{"compound": "tetragonal Cs2HgF4(001) slab", "space_group": "#139", "system": "d_slab = 7.1 Å", "method": "DFT (r2SCAN)", "calculated minimum direct energy gap [eV]": 4.037}